Simulation summary

| Formula | Symmetry | System | Functional | Result |
|---|---|---|---|---|
| Al3NiFe3Mn | R-3m | neutral Fe-site vacancy | DFT (r2SCAN) | change in total cell magnetization due to one vacancy 1.43 μ_B |
| InCdO2 | R-3m | - | DFT (r2SCAN) | theoretical density 7.62 g/cc; decomposition energy ΔEd (compound minus competing phases) 266 meV per atom; atomisation energy per atom 3.51 eV/atom; electronic density of states at the Fermi level N(EF) 0.18 per eV per atom |